formula, case, method, remark, d(In–O) of the new bond in the product [Å]
a-InGaZnO4 slab with a surface OH concentration of 6.9 per nm², "reaction O-H* + InCl3 → O-InCl2* + HCl (first ligand exchange), lateral cell size 1.16 nm²", r2SCAN+rVV10, one patch of a glass that a learned potential made, 1.99